1. gaseous ScH2(NH2)⁻, doublet, anion of: amidodihydridoscandium: ωB97X-D3(BJ) Sc(center)–H(ligand) distance 1.933 Å, Sc–N distance 2.045 Å, bond angle ∠(H–Sc–H) 118 degrees, H–Sc–N interatomic angle 113 degrees